{"formula": "PaN", "sg": "Fm-3m", "case": "neutral H interstitial, 32-atom cell, Pa-rich", "xc": "PBEsol", "energy of formation [eV]": 0.5}